Formula & Symmetry & Case & Functional & Remark & Result \\
\hline
Aurivillius-phase SrBi2Ta2O9 & Cmc21 & interstitial Mn & r2SCAN & - & distance from the Mn atom to its nearest neighbour, O (charge +7) 1.60 Å; distance from the Mn atom to its nearest neighbour, O (charge +6) 1.62 Å; distance from the Mn atom to its nearest neighbour, O (charge +5) 1.67 Å; distance from the Mn atom to its nearest neighbour, O (charge +4) 1.78 Å; distance from the Mn atom to its nearest neighbour, O (charge +3) 1.87 Å; distance from the Mn atom to its nearest neighbour, O (charge +2) 1.86 Å \\
cubic perovskite O3SrTi & - & interstitial manganese & DD-RSH-CAM & this charge state isn't settled & distance from the Mn atom to its nearest neighbour, O (charge +7) 1.80 Å; distance from the Mn atom to its nearest neighbour, O (charge +3) 1.84 Å; distance from the Mn atom to its nearest neighbour, O (charge +2) 1.88 Å; distance from the Mn atom to its nearest neighbour, O (charge +1) 1.88 Å \\
cubic Sc2O3 & Ia-3 & Mn on Sc's site, on the 8a site with 6 O neighbours at a mean 2.12 Å & HSE06 & this charge state isn't settled & distance from the Mn atom to its nearest neighbour, O (charge +4) 1.88 Å; displacement of the Mn atom from the lattice site (charge +4) 0.08 Å; distance from the Mn atom to its nearest neighbour, O (charge +1) 1.94 Å; displacement of the Mn atom from the lattice site (charge +1) 0.00 Å; distance from the Mn atom to its nearest neighbour, O (charge 0) 1.98 Å; displacement of the Mn atom from the lattice site (charge 0) 0.00 Å \\